formula  theory  Al-H bond length in the transition state (breaking bond) [Å]  magnitude of the TS imaginary frequency with the slab atoms held fixed [1/cm]  transition-state net Bader charge of the adsorbate [e]  zero-point energy correction to the forward activation energy [eV]
reaction AlH(N(CH3)3)* → Al(N(CH3)3)* + H* on Al-terminated D023-ZrAl3(110)  rev-vdW-DF2  2.85  50  -0.56  -0.03